First-principles data

With GW (G₀W₀@r2SCAN), we obtain for Li7Zr2O9 (Cm) a calculated band gap of 5.69 eV.